First-principles data

[r2SCAN] a-Ta28.57O71.43, magnesium in an interstitial position (Mg_i), averaged over sites, EF = E_VBM, μ_Mg from hcp Mg (remark: the same calculation in HSE06 failed its lab check; a learned potential made the glass): formation energy of the +2 charge state = -7.81 eV, formation energy of the +1 charge state = -4.32 eV, formation energy of the 0 charge state = -0.81 eV
[r2SCAN+rVV10] amorphous 67.1SiO2-9.2La2O3-17.3TiO2-6.4B2O3 (mol%) (remark: a learned potential made the glass; this method failed its lab check; its conductivities tend to be low): vibrational thermal conductivity at 100 K in the Allen–Feldman model = 0.364 W m⁻¹ K⁻¹, vibrational thermal conductivity at 150 K in the Allen–Feldman model = 0.487 W m⁻¹ K⁻¹, vibrational thermal conductivity at 200 K in the Allen–Feldman model = 0.573 W m⁻¹ K⁻¹, vibrational thermal conductivity at 250 K in the Allen–Feldman model = 0.636 W m⁻¹ K⁻¹, vibrational thermal conductivity at 400 K in the Allen–Feldman model = 0.750 W m⁻¹ K⁻¹, vibrational thermal conductivity at 500 K in the Allen–Feldman model = 0.792 W m⁻¹ K⁻¹
[r2SCAN] a-Si0.74Al0.18Zr0.08O0.362N1.032 (remark: a learned potential made the glass): static k value = 9.095
[r2SCAN+rVV10] a-Si0.79B0.21O1.175N0.48 (remark: a learned potential made the glass): clamped-ion relative permittivity = 2.63, ε_static = 4.85